First-principles data

Task: estimate the LAK on r2SCAN geometries result for an O atom (bonded to 2 In and 2 Ga; 3.03 Å from the defect) at an O vacancy holding two H (charge 0; as two H on metals; the missing O was bonded to 2 In, 1 Ga and 1 Zn; nearest metals Ga at 2.1 Å, In at 2.2 Å, Zn at 2.3 Å, In at 2.5 Å and Zn at 3.2 Å) in InGaZnO4 with an amorphous structure (remark: such values missed their lab check; a learned potential made the glass).
Answer: ¹⁷O quadrupolar coupling constant C_Q -2.20 MHz